First-principles data

When a (100) slab of Rb2NiS2 in Immm (10.3 Å thick film) is calculated with HSE06, the ionization energy is 2.2 eV.